Calculated properties

## Ru₃IrSe₈ [R3̄]
LDA results
remark: doubtful: it includes the strain energy of another functional's geometry
E_mix (ref. RuSe₂ and IrSe₂, both Pa3̄): -13.81 meV atom⁻¹